## Cl-for-O substitution in amorphous Ga-Zn oxide with 1 Ga to every 2 Zn, mean across sites
HSE06 (relaxed in HSE06) results
remark: a learned potential made the glass; not checked against measurements
energy of the oxygen vacancy filling reaction with half a molecule of Cl2 (defect charge 0 unfilled and +1 filled, Fermi level at the conduction band minimum, negative if favoured): -1.60 eV
energy of the oxygen vacancy filling reaction with half a molecule of Cl2 (defect charge +2 unfilled and +1 filled, Fermi level at the conduction band minimum, negative if favoured): -2.52 eV